Simulation summary

When Ti2ZrNbGe2Si6 (#21) (ε_biax = -0.8% in the (010) plane) is calculated with PBEsol, the unit-cell parameter a is 4.859 Å, the unit cell dimension b is 8.726 Å, the c lattice constant is 8.359 Å, the ρ is 5.563 g/cm3, the mean nearest-neighbor separation is 2.581 Å and the shortest bond length from Nb to its first coordination sphere is 2.602 Å.